Calculated properties

crystal & symmetry & case & functional & remark & result \\
\hline
amorphous InGaZnO4 with 6.9 OH per nm² & - & C atom (in C2H7OSn; bonded to 3 H and Sn; one of 2 alike) of the adsorbed product of the step O-SnMe3* + H2O → O-SnMe2(OH)* + CH4 (earlier: SnMe4 binds at O-H and loses Me as CH4), coverage 0.86 per nm² & HSE06 ΔSCF on r2SCAN+rVV10 geometries & its lab check passed, but had no case like this; one small patch, and a learned potential made the glass; the surface is metastable, as it has a lower form; the product may have lower forms & binding energy E$_b$ of the carbon 1s level with respect to the vacuum level of the surface without adsorbates (calibrated to one measured line) 289.53 eV \\
c-Si & - & Se at a substitutional site neighboring Pt at a substitutional site (SeSi–PtSi), charge 0, spin 1, about C3v symmetry, nucleus: Si with 1 Pt at 2.32 Å and 3 Si at 2.34 to 2.36 Å, 2.32 Å from the atom with the most spin, mean of 3 alike & DFT-HSE06 & the ground state is unsure; sensitive to the k-mesh; rough, as it's sensitive to the k-mesh; the isotropic part lacks core polarization & ²⁹Si principal hyperfine coupling constant (smallest in magnitude) -51.3 MHz; ²⁹Si hyperfine parameter A$_2$ (principal values ordered by magnitude) -52.1 MHz; ²⁹Si HF tensor principal value A$_{ii}$ (largest in magnitude) -81.3 MHz \\
SiO$_2$ layer on Si$_{0.75}$Ge$_{0.25}$(110) strained to match silicon in-plane & - & Si dangling bond (backed by three Si, a centre of the Pb family) near the interface, 0.9 Å into the Si0.75Ge0.25 from interface 1, total charge 0, reaction: Si-H → bare Si + H on a nearby anion & DFT-r2SCAN & one path at one site in one model; the end is hardly a minimum; only H's modes are counted, with one too many at the saddle; the same calculation in HSE06 missed its lab check & ΔZPE of the forward barrier for H -0.012 eV; ZPE correction to the forward barrier (D) -0.008 eV; zero-point energy correction to the reverse barrier for hydrogen -0.041 eV; zero-point contribution to the barrier of the back reaction with deuterium -0.029 eV; ZPE correction to ΔE$_{rxn}$ with ordinary hydrogen (protium) 0.029 eV; change in reaction energy due to zero-point energy, deuterated 0.021 eV \\
gaseous Ir(MeCp) & - & name: (methylcyclopentadienyl)iridium & G0W0@ωB97X-D3(BJ)//ωB97X-D3(BJ) & not checked against measurements & electron binding energy of occupied level 7, numbered downward from the highest with degenerate levels taken together 9.6 eV; electron binding energy of occupied level 8, numbered downward from the highest with degenerate levels taken together 10.2 eV; electron binding energy of occupied level 9, numbered downward from the highest with degenerate levels taken together 10.5 eV; electron binding energy of occupied level 10, numbered downward from the highest with degenerate levels taken together 12.6 eV; electron binding energy of occupied level 11, numbered downward from the highest with degenerate levels taken together 12.9 eV; electron binding energy of occupied level 12, numbered downward from the highest with degenerate levels taken together 13.1 eV \\
added fluorine atom in amorphous W$_{64}$B$_{20}$N$_{16}$ & - & average over simulation cells & r2SCAN on a learned potential's geometries & a learned potential made the glass; too high, as those sites weren't relaxed in DFT & median of E$_{site}$ − E$_{min}$ over the other sites 3.36 eV \\
CH$_3$OH(ads) → CH$_3$O(ads) + H(ads) on Ru(0001) with 0.6 nm⁻² of preadsorbed para-cymene & - & 1.59 nm² cell, cymene: p-cymene & harmonic transition-state theory on r2SCAN+rVV10//rev-vdW-DF2 & the same calculation in rev-vdW-DF2 missed its lab check on clean surfaces' barriers & log10(k$_f$/s⁻¹) at 200 °C 7.4; log10(k$_f$/s⁻¹) at 300 °C 8.4; log10(k$_f$/s⁻¹) at 400 °C 9.1; log10 k$_b$ (s⁻¹ per site, unit coverages) at 300 °C 1.7 \\
AlRh & #221 & vacancy-assisted Ta migration, Al-site substitutional–vacancy pair, vacancy also on the Al site & RPBE on r2SCAN geometries & not checked against measurements; activation energies built on it missed their lab check & activation energy for migration in three dimensions 3.10 eV; energy of the highest solute–vacancy exchange transition state above the lowest-energy solute–vacancy pair 3.10 eV \\
3C-SiC & F-43m & Zn on Si's site, 3C polytype, charge +1, spin 3/2, about Td symmetry & DD-PBE0 on HSE06 geometries & such values missed their lab check; not corrected for spin contamination; values under 150 MHz may be the supercell's & D$_{SS}$ 0.00 MHz; magnitude of the transverse zero-field splitting from dipolar spin-spin coupling alone 0.00 MHz \\
wurtzite-type Al$_{0.67}$Sc$_{0.33}$N doped with zinc on 8.33% of the cation sites and oxygen on 8.33% of the anion sites & - & σ = 0, Al$_{28}$Sc$_{16}$Zn$_4$N$_{44}$O$_4$ SQS (one configuration), homogeneous P reversal, wurtzite → h-BN-like → inverted wurtzite & HSE06 on r2SCAN+rVV10 geometries & not checked against measurements & energy barrier to polarisation reversal, ΔE$_b$ 89.6 meV per formula unit \\
monolayer WS$_2$ & - & one impact of a neutral 25 eV Ar atom, normal impact, line of incidence missing the top S by 1.08 Å and the W 1.6 Å below the top by 1.12 Å, substrate at 0 K, z measured downward from the highest host atom, z < 0 above & r2SCAN molecular dynamics & one trajectory, not a mean & projectile kinetic energy at 67.4 fs 1.86 eV; projectile kinetic energy at 85.5 fs 3.60 eV; projectile kinetic energy at 100.3 fs 4.51 eV; projectile kinetic energy at 127 fs 5.19 eV; projectile kinetic energy at 140 fs 5.23 eV \\
clean InAs(110) slab & - & etch step (*AsH)(*Cl)InCl2 → the surface without it + InCl3(g) (InCl3 leaving; once the site has reacted with 3 HCl), 1.57 nm² surface cell & RPBE//r2SCAN+rVV10 & not checked against measurements; it's only for a move to another site & energy change of the surface reaction up to the adsorbed products, without desorption 0.00 eV \\
gas-phase reaction Ru(cyclo[CHCHCHCHN])(EtCp) + C6H5OH → Ru(OC6H5)(cyclo[CHCHCHCHN]) + EtCpH & - & second reactant: a molecular model of a phenolic hydroxyl; surface modeled: an oxidised carbon mask, or a resist; EtCpH: 1-ethylcyclopentadiene & transition-state theory with Eckart tunneling on PBE0-D3(BJ)//ωB97X-D3(BJ) & not checked against measurements; part of the path wasn't followed, so the barrier may be higher & log10 rate constant (cm3 molecule-1 s-1, 100 °C, high-P limit) -41.4; log10 rate constant (cm3 molecule-1 s-1, 200 °C, high-P limit) -35.4; log10 rate constant (cm3 molecule-1 s-1, 300 °C, high-P limit) -31.9; log10 rate constant (cm3 molecule-1 s-1, 400 °C, high-P limit) -29.5 \\
amorphous In-Ga-Zn oxide (In:Ga:Zn = 3:2:1) & - & O atom (bonded to 1 In, 1 Ga and 1 Zn; 3.67 Å from the defect) at interstitial H (charge -1; as H on metal; nearest metals Ga at 1.5 Å, In at 2.3 Å, Ga at 3.4 Å, Ga at 3.7 Å and Zn at 3.8 Å) & DFT-r2SCAN & not checked against measurements; a learned potential made the glass; usually not the lowest form at this charge; includes a lasting rearrangement of the glass; without the cell's charged background, about 0.2 eV higher per unit of positive charge; with the core hole its sign may differ & O 1s binding energy shift without final-state effects, relative to the O average in the defect-free film 0.44 eV; ΔE$_B$(O 1s, initial state) with respect to the same site in the defect-free cell -0.04 eV \\
a-In-Ga-O (cation ratio In:Ga = 1:2) & - & O atom (bonded to 2 Ga at 1.83 Å), defect-free, melt-quenched sample 7 & LAK on r2SCAN geometries & such values missed their lab check; a learned potential made the glass & ¹⁷O QCC (C_Q) 4.51 MHz \\
TaN & #189 & Ti-on-Ta substitution (TiTa), lowest-energy inequivalent site & RPBE on r2SCAN geometries & not checked against measurements; may not be converged with the cell's size & solution energy of Ti relative to bulk Ti and bulk Ta -1.37 eV \\
a-SiO$_2$ (1.4 free OH nm⁻²) & - & etch step (*O)2Si(OH)2 + H2O(g) → (*O)Si(OH)3 + *OH (H2O breaking the Si-O back bond; once the site has reacted with 1 H2O), reaction site: Si, initial bonds to O: 1.61, 1.62, 1.63 and 1.63 Å, bond broken: 1.63 Å, cell area: 1.45 nm² & transition-state theory on HSE06-D3(BJ)//r2SCAN+rVV10 with a CCSD(T) cluster correction & r2SCAN+rVV10 missed its lab check on barriers; a higher saddle may lie on the way; one patch of a glass that a learned potential made; one site of one small amorphous model; the surface is metastable, as it has a lower form & common logarithm of the rate in s⁻¹ per empty site for crossing the barrier from the gas at 1 Torr and 25 °C -15.4; common logarithm of the rate in s⁻¹ per empty site for crossing the barrier from the gas at 1 Torr and 250 °C -8.2; common logarithm of the rate in s⁻¹ per empty site for crossing the barrier from the gas at 1 Torr and 600 °C -4.3; log10(k/s⁻¹) for barrier crossing from the adsorbed state at 25 °C -13.1; log10(k/s⁻¹) for barrier crossing from the adsorbed state at 250 °C -2.3; log10(k/s⁻¹) for barrier crossing from the adsorbed state at 600 °C 3.4 \\